At the DFT-r2SCAN level, Bi incorporated on the Zr sublattice (Bi_Zr) in O3PbZr (space group Pbam) (remark: this charge state isn't settled) shows a Q_Bader(Bi), q = +1 of 2.64 e, a Q_Bader(Bi), q = -1 of 1.97 e and a Q_Bader(Bi), q = -3 of 1.43 e.

According to RPBE//rev-vdW-DF2, SiH2Cl2 on IrSi(011) (axes b < a < c), Si termination, precovered with 10.2 F per nm² (lateral cell area: 1.57 nm²) (remark: the same calculation in rev-vdW-DF2 missed its lab check on clean surfaces; the surface itself rearranges; the layer rearranges into a lower form than its reference; an adsorbed state may be short-lived; it may split as it lands; the layer has a lower arrangement that the search missed; the search may have missed a lower arrangement of the layer; may include a further rebuilding of the surface) has an adsorption energy E_ads (negative = bound) of 0.93 eV.

At the r²SCAN+rVV10 level, an Mg_5 cluster adsorbed on the α-cristobalite SiO2(101) surface at a coverage of 4.9 single silanols/nm² (most stable structure that is 3D or stands on the surface) (remark: may include a change of the surface itself) shows a shortest Mg-Mg distance in the cluster of 2.99 angstrom, a shortest distance to a surface O atom of 2.11 angstrom, a μ_spin(cluster), Hirshfeld of 0.1 μ_B and a cluster/support interaction energy with the isolated cluster kept at its adsorbed geometry (positive for attraction) of 1.45 eV.

According to binary-encounter-Bethe (BEB) theory on G0W0 levels//ωB97X-D3(BJ), gaseous Co(MeCp) (name: (methylcyclopentadienyl)cobalt) (remark: not checked against measurements) has a total electron ionization cross section at 8 eV of 0.289 Å², a total electron ionization cross section at 10 eV of 1.21 Å², a total electron ionization cross section at 12 eV of 2.21 Å², a total electron ionization cross section at 15 eV of 4.40 Å², a total electron ionization cross section at 20 eV of 8.44 Å² and a total electron ionization cross section at 30 eV of 14.3 Å².

According to G0W0@ωB97X-D3(BJ)//ωB97X-D3(BJ), gaseous GaMe2(NEt2) (name: (diethylamido)dimethylgallium) (remark: not checked against measurements) has a binding energy of the occupied level numbered 14 from the HOMO, degenerate sets counted once of 20.5 eV, a binding energy of the occupied level numbered 15 from the HOMO, degenerate sets counted once of 21.7 eV, a binding energy of the occupied level numbered 16 from the HOMO, degenerate sets counted once of 21.9 eV, a binding energy of the occupied level numbered 17 from the HOMO, degenerate sets counted once of 22.6 eV, a binding energy of the occupied level numbered 18 from the HOMO, degenerate sets counted once of 24.1 eV and a binding energy of the occupied level numbered 19 from the HOMO, degenerate sets counted once of 25.2 eV.

At the PBEsol ΔSCF on r²SCAN+rVV10 geometries level, a surface Hf atom (bonded to 6 O, and to N of the adsorbate; 1.8 Å below the adsorbate-free surface's top heavy atom) beside the adsorbed product of the step O-Zr(C5H5)(NMe2)2* + H2O → O-Zr(C5H5)(NMe2)(OH)* + HNMe2 (earlier: ZrCp(NMe2)3 binds at O-H and loses NMe2 as HNMe2) on surface-hydroxylated m-HfO2(-111) (2.3 OH_t and 2.3 OH_br per nm²) (surface concentration Γ = 0.76 nm⁻²) (remark: its lab check passed, but had no case like this; its calibration, in a metal, may not carry over; the product may have lower forms; less sure for a transition metal in a compound) shows a BE(Hf 4f7/2) relative to E_vac of the surface prior to adsorption (single-line experimental calibration) of 20.98 eV.

At the DFT-r2SCAN level, In_P near the interface of pseudomorphic In0.5Ga0.5As on InP(001) (5.2 Å into the InP from interface 1, at a site bonded to 4 In, Fermi level at the VBM of In0.5Ga0.5As, against tetragonal In and black P) (remark: one site in one model; not converged with the cell's size; not checked against measurements) shows a formation energy of the +2 charge state of 3.16 eV.

According to LAK on r²SCAN geometries, an O atom (neighbours Zn at 1.99 Å (which has 4 O), Zn at 2.00 Å (5 O), Zn at 2.02 Å (5 O), In at 2.09 Å (2 O); 3.21 Å from the defect) at an O vacancy holding one H (charge 0; as H on metal; the missing O was bonded to 2 In and 2 Zn; nearest metals In at 1.6 Å, In at 2.1 Å, Zn at 2.3 Å, Zn at 3.1 Å and Zn at 3.5 Å) in amorphous 5:1:6 indium-gallium-zinc oxide (remark: not checked against measurements; a learned potential made the glass; it may ionize in a larger cell; this form is never the stable one in HSE06) has an isotropic hyperfine interaction constant of the ¹⁷O nucleus of -48.8 MHz, a ¹⁷O HFC tensor principal value of least magnitude of -37.4 MHz, a principal ¹⁷O HFCC (middle in magnitude) of -37.7 MHz and a ¹⁷O hyperfine coupling Azz (largest-magnitude principal value) of -71.4 MHz.

According to transition-state theory with Eckart tunneling on PW6B95-D3(BJ)//ωB97X-D3(BJ), the exchange reaction InF3(g) + SiH2Cl2(g) → InHF2(g) + SiHCl2F(g) (remark: not checked against measurements; overstated, as the saddle lies below the reactants) has a log10 k at 100 °C (high-pressure limit, k in cm³ molecule⁻¹ s⁻¹) of -12.9, a log10 k at 200 °C (high-pressure limit, k in cm³ molecule⁻¹ s⁻¹) of -13.2, a log10 k at 300 °C (high-pressure limit, k in cm³ molecule⁻¹ s⁻¹) of -13.4 and a log10 k at 400 °C (high-pressure limit, k in cm³ molecule⁻¹ s⁻¹) of -13.6.

At the r²SCAN ΔSCF on r²SCAN+rVV10 geometries level, an N atom (bonded to 2 C and Zr, and to Mo of the surface; one of 3 alike) of intact adsorbed Zr(NEtMe)4 on clean Mo(110) (surface concentration Γ = 0.65 nm⁻²) (remark: its lab check passed, but had no case like this) shows an EB(N 1s) (EF = 0, calibrated to one experimental line) of 398.55 eV.

According to HISS, the H interstitial near the SiO2/4H-SiC(1-100) interface (within amorphous SiO2, 1.8 Å off interface 2, attached to 1 O in charge state q = +1, to 1 C in charge state q = -1) (remark: one site in one model; the H stays a proton, with its electrons on the stack's own atoms; not converged with the cell's size; its depth differs with its charge; the same calculation in HSE06 missed its lab check) has a spacing of the (q/q−1) and (q+1/q) charge transition levels, U_eff = ε(q/q−1) − ε(q+1/q), at q = 0 of 0.29 eV.

According to harmonic transition-state theory on RPBE//rev-vdW-DF2, the reaction Ir(CH2CHCHCH2)(Cp)* → Ir(CH2CHCCH2)(Cp)* + H* on Ir(211) precovered with 7.7 O per nm² (lateral cell area: 1.82 nm²) (remark: the barrier may be too high, as the path starts above the reactants' lowest state; may be too fast, as any rise to the separated fragments isn't counted) has a base-10 logarithm of the reaction probability per incident gas molecule at 300 °C, if not blocked by the layer of -22.9.